Simulation summary

crystal	symmetry	system	theory	remark	net spin on all the C atoms [electrons]	net spin on all the Hf atoms [electrons]	net spin on all the N atoms [electrons]	net spin on all the O atoms [electrons]
HfO$_2$ (hafnium oxide)	Pca2$_1$	C substituting for O next to N substituting for O, q = 0, S = 1/2, 4-fold and 4-fold coordinated O sites with mean Hf–O distances of 2.18 and 2.18 Å, approximate C1 symmetry	r²SCAN on HSE06 geometries	the electron may be partly the host's own	0.55	0.16	0.15	0.14